Calculated properties

## amorphous InGaZnO4 (cooled at 270 K/ps), In atom (bonded to 5 O and 1 H; to 5 O without the defect; 1.84 Å from the defect) at interstitial H (charge -1; as H on metal; nearest metals Zn at 1.7 Å, In at 1.8 Å, Ga at 3.0 Å, Zn at 3.0 Å and Ga at 3.5 Å)
HSE06 on r²SCAN geometries results
remark: such values missed their lab check, which had only other elements; a learned potential made the glass; usually not the lowest form at this charge
quadrupole coupling constant C_Q of ¹¹⁵In: -335 MHz